DFT results

indium in P6$_3$/mmc, No. 194 was studied in DFT (LDA) (remark: doubtful), where its average Fermi velocity equals 13.34 10⁵ m/s.
hcp cobalt in P6$_3$/mmc, No. 194 (-2.4% strain along the [1$\bar{1}$00] axis, no transverse cell relaxation) was studied in TM (remark: doubtful), where its average Fermi velocity equals 3.517 10⁵ m/s.
AgPd2Zn in Fm-3m was studied in DFT (r2SCAN) (remark: doubtful), where its average Fermi velocity equals 9.509 10⁵ m/s.
omega-phase titanium (+1% strain along the [0001] axis, no transverse cell relaxation) was studied in optB88-vdW, where its average Fermi velocity equals 2.233 10⁵ m/s.